Calculated properties

When Ir on Al's site in wurtzite AlN in P63mc (charge -2, spin 1, about C3v symmetry, nucleus: N with 3 Al at 1.82 to 1.83 Å and 1 Ir at 2.25 Å, 2.25 Å from the atom with the most spin, mean of 3 alike) is calculated with DD-PBE0 on HSE06 geometries, the isotropic hyperfine parameter A$_{iso}$ of ¹⁴N is 7.88 MHz, the nitrogen-14 anisotropic hyperfine parameter (A∥ − a)/2 is 1.82 MHz, the quadrupolar coupling constant C$_{Q}$ for nitrogen-14 is 1.22 MHz and the net unpaired spin inside the atomic Voronoi polyhedron is 0.082 electrons.
We ran PBEsol on HSE06 geometries on a defect pair of a C substitutional on B and a H interstitial (C$_{B}$–H$_{i}$) in BN in F$\bar{4}$3m, #216 (charge +1, spin 1/2, about C3v symmetry, nucleus: N with 1 C at 1.44 Å and 3 B at 1.57 to 1.62 Å, 1.44 Å from the atom with the most spin, mean of 3 alike) and found that its isotropic hyperfine parameter A$_{iso}$ of ¹⁴N is -2.81 MHz, its nitrogen-14 anisotropic hyperfine parameter (A∥ − a)/2 is 2.43 MHz, its quadrupolar coupling constant C$_{Q}$ for nitrogen-14 is 2.53 MHz and its net unpaired spin inside the atomic Voronoi polyhedron is 0.030 electrons.